Computed values

GdVO3 [Pnma]
functional: r2SCAN+DMFT on the frontier bands at 600 K
instantaneous on-site magnetic moment along a single axis from dynamical mean-field theory applied to the frontier bands: 1.99 Bohr magnetons

Ca2ScRuO6 [P21/c], bands: r2scan, kelvin: 600
functional: r2SCAN+DMFT on the frontier bands at 600 K
instantaneous on-site magnetic moment along a single axis from dynamical mean-field theory applied to the frontier bands: 2.99 Bohr magnetons

Ca3Ru2O7 [Cmc21], bands: r2scan, kelvin: 600
functional: r2SCAN+DMFT on the frontier bands at 600 K
instantaneous on-site magnetic moment along a single axis from dynamical mean-field theory applied to the frontier bands: 1.95 Bohr magnetons

K3V3O8 [P-3m1]
functional: r2SCAN+DMFT on the frontier bands at 600 K
instantaneous on-site magnetic moment along a single axis from dynamical mean-field theory applied to the frontier bands: 1.99 Bohr magnetons